Crystal  Symmetry  Method  Bulk modulus [GPa]
NbMoCo8Al2  P3m1  SevenNet-l3i5 (machine-learned potential)  181